Simulation summary

## orthorhombic HfO2 (hafnium oxide) (Pca2_1), La–La defect pair (LaHf–LaHf)
PBE0 results
complex binding energy (positive = bound) for (La(Hf)-La(Hf))^× from La(Hf)^× + La(Hf)^×: 0.43 eV
complex binding energy (positive = bound) for (La(Hf)-La(Hf))′′ from La(Hf)′ + La(Hf)′: -0.11 eV

## zinc-blende SiGe, germanium–silicon divacancy (VGe–VSi), compositionally ordered alloy
HSE06 results
remark: v_Ge–v_Si(0) can rearrange into a lower defect; v_Ge–v_Si can rearrange into a lower defect; v_Ge(0) can rearrange into a lower defect
complex binding energy (positive = bound) for (Va(Ge)-Va(Si))^× from Va(Ge)^× + Va(Si)^×: 1.94 eV

## zircon-type hafnium silicate, B–Ti defect pair (BSi–TiHf)
r2SCAN results
remark: the host may rearrange around B_Si–Ti_Hf(+1)
complex binding energy (positive = bound) for (B(Si)-Ti(Hf))^• from B(Si)^• + Ti(Hf)^×: 0.17 eV

## rutile tin dioxide, Al–Zn defect pair (AlSn–ZnSn)
HSE06 results
remark: the host may rearrange around Al_Sn–Zn_Sn(0); the host may rearrange around Zn_Sn(+2)
complex binding energy (positive = bound) for Fermi level at the valence band maximum: 0.47 eV